Simulation summary

## dissociation of adsorbed Al(CH3)3 to adsorbed Al(CH3)2 and CH3 on the Mo(321) surface with (CH3)3CN preadsorbed at a coverage of 3.0 nm⁻², slab cell with a surface area of 1.67 nm²
optB88-vdW//rev-vdW-DF2 results
remark: the same calculation in rev-vdW-DF2 missed its lab check on clean surfaces' barriers; it may split as it lands; the layer has a lower arrangement that the search missed; the layer rearranges into a higher form than its reference, and a lower one may exist; the search may have missed a lower arrangement of the layer
activation energy from the adsorbed reactant: 0.29 eV

## reaction Al(CH3CH(CH2)CH3)(MeCp)* → Al(MeCp)* + CH3CH(CH2)CH3* on Al-terminated D023-ZrAl3(110)
RPBE//rev-vdW-DF2 results
remark: the saddle has no imaginary mode on a rigid slab
activation energy from the adsorbed reactant: 0.25 eV